Simulation summary

ThK2Br6 (P-31m), uniaxial strain ∥ [11-20]: +2% by HSE06+D3(BJ) → softest optical mode frequency at q = 0 (negative if unstable) -27.79 1/cm
LiInS2 (P-4m2) by HSE06 hybrid DFT → theoretical E_g^dir 2.986 eV; vs expt.: LiInS2 (Pna21): band gap 3.6 eV
ordered Hg0.25Zn0.75S0.75Te0.25 (R3m), +1.6% strain along the [1-100] axis, no transverse cell relaxation by Stillinger-Weber (force field) → softest optical mode frequency at q = 0 (negative if unstable) 40.21 1/cm
CdSiBi2 (I-42d), uniaxial strain ∥ [100]: -1% by r2SCAN meta-GGA (remark: without LO-TO splitting) → highest phonon wavenumber at q = 0 (without LO–TO splitting) 299 1/cm
Ag2Al2SeS3 (C2) by rMS-RPBEl → formation energy per atom -0.66 eV atom⁻¹
AgNiY2 (Amm2), same cell size and shape as Y2PtAg by r2SCAN meta-GGA → density of states within about 0.2 eV of the Fermi energy 0.675 states/eV per atom, avg. Fermi velocity v_F 4.223 10⁵ m/s
OsNbP (F-43m) by MACE-MPA-0 (machine-learned potential) → G_VRH 28.36 GPa, E_VRH 81.65 GPa, elastic tensor component C11 261.0 GPa, elastic tensor component C12 208.6 GPa, elastic tensor component C44 29.86 GPa, Voigt-Reuss-Hill Poisson ratio ν_VRH 0.440
SnPb3O (Pm-3m), same cell size and shape as Ca3SnO by r2SCAN meta-GGA → mean nearest-neighbour distance 2.608 Å, mean distance d_avg of the 2 nearest atoms from the Pb site 2.409 Å
Ni2LaCaSi4 (Amm2), P = 6 GPa by HSE06 hybrid DFT → softest optical mode frequency at q = 0 (negative if unstable) 121.2 1/cm
AgVGe (P4/nmm), on the lattice of MgVGe by BLYP → density of states within about 0.2 eV of the Fermi energy 1.033 states/eV per atom
GeSi7C2 (R3m), -2% biaxial strain in the (0001) plane by DFT (PBEsol) → softest optical mode frequency at q = 0 (negative if unstable) 69.07 1/cm
antiperovskite Mg3NBi by PET-MAD-S 1.6 (machine-learned potential) → G_VRH 50.33 GPa, E_VRH 122.0 GPa, elastic tensor component C11 119.5 GPa, elastic tensor component C12 46.31 GPa, elastic tensor component C44 62.33 GPa, Voigt-Reuss-Hill Poisson ratio ν_VRH 0.212